Calculated properties

According to HSE06 hybrid DFT, a Pb_Al center (site 2 of 4) in Al4GaBP6 [P1, triclinic] (1/8 substitution) (remark: doubtful: it includes the strain energy of another functional's geometry) has a substitution energy E_sub of 2.82 eV.

At the DFT-LDA level, Hf substituting for Zr in PbZrO3 [Pbam] (1 in 8) (remark: doubtful: it includes the strain energy of another functional's geometry) shows a substitution energy E_sub of -0.41 eV.

According to r2SCAN meta-GGA, a Pt_Ag center in AlHg2AgTe4 [I-42m, tetragonal] (1/4 substitution) (remark: doubtful) has a substitution energy E_sub of 1.07 eV.

At the MACE-MPA-0 (machine-learned potential) level, Ge substituting for Se (next to 2 Ti and 1 Zr) in ZrTiSe4 [P2/m] (1 in 16) (remark: doubtful: it includes the strain energy of another functional's geometry) shows a substitution energy E_sub of 2.40 eV.

According to MACE-MPA-0 (machine-learned potential), Mn substituting for Cr in V3Cr [P4/mmm] (1 in 8) has a substitution energy E_sub of -0.56 eV.

At the HSE06 hybrid DFT level, Pd substituting for Zn in ZnV2O6 [C2] (1 in 4) (remark: doubtful: it includes the strain energy of another functional's geometry) shows a substitution energy E_sub of 2.53 eV.

At the r2SCAN+rVV10 level, a Hg_Cd center (site 5 of 5) in Cd8Se3Te5 [Cm, monoclinic] (1/16 substitution) (remark: doubtful: it includes the strain energy of another functional's geometry) shows a substitution energy E_sub of 0.81 eV.

At the r2SCAN meta-GGA level, Li substituting for Au (site 1 of 3) in Sr2MgAu4In3 [C222] (1 in 12) shows a substitution energy E_sub of 0.23 eV.

According to DFT-LDA, a Si_Ge center in Bi2Ge3O9 [P63/m, hexagonal] (1/6 substitution) (remark: doubtful: it includes the strain energy of another functional's geometry) has a substitution energy E_sub of -3.55 eV.

According to r2SCAN meta-GGA, a Si_O center (site 4 of 4) in monoclinic TaLaO4 (1/16 substitution) has a substitution energy E_sub of 8.09 eV.

At the MACE-MPA-0+D3(BJ) (machine-learned potential) level, a Cu_Mg center in MgCaS2O8 [P-3m1, trigonal] (1/6 substitution) shows a substitution energy E_sub of 5.58 eV.

According to LAK, a S_O center (next to 1 Lu and 2 Ta) in TaLuO4 [C2/m, monoclinic] (1/24 substitution) (remark: doubtful: it includes the strain energy of another functional's geometry) has a substitution energy E_sub of 4.21 eV.